DFT results

Q: What does r²SCAN give for PbAlPt (F-43m)?
A: The crystallographic density D_x is 11.22 g/cm³, the average distance from each atom to its closest neighbor is 2.742 Å, the unit cell dimension a is 6.333 Å and the average nearest-neighbor distance at the 4-coordinate Pb site is 2.742 Å.